Calculated properties

crystal	case	functional	remark	result
clean Ge(001)-2×1	reaction GeH3C4H9(g) → GeH2C4H9* + H* (dissociative adsorption) at the two atoms of one dimer (bare Ge and bare Ge), 2.56 nm² cell	HSE06-D3(BJ)//r²SCAN+rVV10	not checked against measurements	E_ads of the unreacted molecule (negative = bound) -0.89 eV; ΔE_rxn from the separated reactants to the product -2.11 eV
fluorinated α-Al2O3(0001), with 10.2 F per nm²	ligand transfer F* + AlH(CH3)2 → H* + AlF(CH3)2, which hands H to a top Al atom (originally bonded to 2 O and 2 F), 1.37 nm² cell	HSE06-D3(BJ)//r²SCAN+rVV10	not checked against measurements; the starting site has a lower form	adsorption energy E_ads prior to reaction, with negative values for exothermic adsorption -1.86 eV; net reaction energy including product desorption, relative to the separated reactants -0.23 eV; ΔE from separated reactants to adsorbed products, prior to desorption -2.15 eV; energy to desorb the gaseous product 1.92 eV